r²SCAN+U gives Na3Mg2FeO6 (space group C2/m) a volume magnetization μ0M of 0.28 T.
r²SCAN gives AmO8Sr6 (space group Fm-3m, #225) a volume magnetization μ0M of 0.22 T.
r²SCAN gives double perovskite CuIrLa2O6 (space group P-1, #2) a volume magnetization μ0M of 0.19 T and a spin polarization at EF of -100 %.
r²SCAN+rVV10 gives Na2PaPuSe4 (space group P2/m, #10) a volume magnetization μ0M of 0.39 T and a spin polarization at EF of 100 %.